Calculated properties

non-crystalline TiO2 with 4.1 surface OH groups per square nanometer, reaction HfCp2Cl2 → Hf(C5H5)2Cl* + Cl* (HfCp2Cl2 = dichlorobis(cyclopentadienyl)hafnium), in-plane cell area 1.46 nm²
functional: optB88-vdW//r²SCAN+rVV10
remark: r2SCAN+rVV10 missed its lab check on barriers; one patch of a glass that a learned potential made
activation barrier (from the adsorbed state): 0.11 eV
transition-state energy (relative to the separated reactants): -1.38 eV

β-Si3N4(0001) surface with 6.0 NH2/nm² and 6.0 NH/nm², reaction N-H* + SiMe3(OMe) → N-SiMe3* + MeOH (first ligand exchange), in-plane supercell area 1.50 nm²
functional: rev-vdW-DF2//r²SCAN+rVV10
remark: r2SCAN+rVV10 missed its lab check on barriers
activation barrier (from the adsorbed state): 1.37 eV
transition-state energy (relative to the separated reactants): 0.93 eV
reverse barrier (from the adsorbed products): 0.90 eV
overall barrier (largest rise from any state to a later one, desorption included): 1.37 eV